At the RPA@r²SCAN level, zinc tantalate (C2/m, no. 12) shows an enthalpy of formation of -2.68 eV atom⁻¹.

According to PBEsol, RaPdBr6 (R-3m, no. 166) has an enthalpy of formation of -1.11 eV atom⁻¹.

According to r²SCAN+SOC, AgCuIn2 (Amm2) has an enthalpy of formation of 0.03 eV atom⁻¹.

At the r²SCAN level, Cu2SiTe3 (Imm2, no. 44) shows an enthalpy of formation of -0.11 eV atom⁻¹.

At the MS0 level, HfCu2Si2 (I4/mmm, no. 139) shows an enthalpy of formation of -0.28 eV atom⁻¹.

At the PBEsol level, aluminum phosphate (P2/c, no. 13) shows an enthalpy of formation of -2.46 eV atom⁻¹. Experiment gives AlPO4 (phase not stated) a formation enthalpy of -1733.8 kJ/mol (single crystal, 298 K).

At the LDA level, Ta4NiPd5 (Cmmm) (remark: doubtful: it includes the strain energy of another functional's geometry) shows an enthalpy of formation of -0.30 eV atom⁻¹.

At the PET-OMat-S (machine-learned potential) level, LaSc2In2Ga (I4/mmm, no. 139) shows an enthalpy of formation of -0.48 eV atom⁻¹.

At the r²SCAN+rVV10+SOC level, HfV2C2 (R-3m, no. 166) shows an enthalpy of formation of -0.70 eV atom⁻¹.

At the PET-OMat-S (machine-learned potential) level, Zn3Ga3SbAs2S3 (Cm, no. 8) shows an enthalpy of formation of -0.48 eV atom⁻¹.

According to r²SCAN, Hg6S2Te3Se (P1, no. 1) has an enthalpy of formation of -0.20 eV atom⁻¹.

According to PET-MAD-S 1.6 (machine-learned potential), SrCdZn2Sn (Imm2, no. 44) has an enthalpy of formation of -0.31 eV atom⁻¹.

At the optPBE-vdW level, CuAlSTe (I212121, no. 24) shows an enthalpy of formation of -0.61 eV atom⁻¹.

According to LDA, Sc4Sb3Se (Pm-3m, no. 221) has an enthalpy of formation of -1.20 eV atom⁻¹.

At the SCAN level, BaSrCdB2O6 (Cm, no. 8) (remark: doubtful: it includes the strain energy of another functional's geometry) shows an enthalpy of formation of -2.75 eV atom⁻¹.

According to r²SCAN, Mg2PbHgTe4 (P3m1, no. 156) has an enthalpy of formation of -0.63 eV atom⁻¹.